Calculated properties

Within LAK ΔSCF on r2SCAN geometries, an O atom (neighbours Ga at 1.78 Å (which has 4 O), In at 2.12 Å (5 O), In at 2.12 Å (6 O); 2.34 Å from the defect) at interstitial H (charge -1; as H on metal; nearest metals Ga at 1.6 Å, In at 2.3 Å, Zn at 2.7 Å, In at 2.8 Å and In at 3.3 Å) in amorphous In-Ga-Zn oxide (In:Ga:Zn = 3:2:1) (remark: not checked against measurements; a learned potential made the glass; usually not the lowest form at this charge; without the cell's charged background, about 0.2 eV higher per unit of positive charge) is found to have an O 1s binding energy relative to the average for oxygen in the defect-free film of 0.08 eV.
Boron atoms inserted at random interstitial positions in Al<sub>3</sub>Sc (scandium trialuminide) [Pm-3m] (5.8 defects per 100 lattice sites) was studied in PBEsol, where its density equals 3.03 g/cm3 and its relative volume difference from the pristine crystal with the same number of sites (uncertain by 0.5 percentage points or more) equals 3.9 %.